DFT results

| compound | space group | system | theory | remark | log10 of the net-transport (not tracer) diffusivity of whole formula units in cm²/s at 100 °C | log10 of the net-transport (not tracer) diffusivity of whole formula units in cm²/s at 300 °C | log10 of the net-transport (not tracer) diffusivity of whole formula units in cm²/s at 400 °C |
|---|---|---|---|---|---|---|---|
| CoSi2 | Fm-3m | 0.2 at.% excess Co | RPBE + transition-state theory with r2SCAN vibrations | the same calculation in r2SCAN missed its lab check on diffusion in compounds; the vibrations may not be converged with the k-points; a lower path may exist | -46.3 | -30.3 | -25.9 |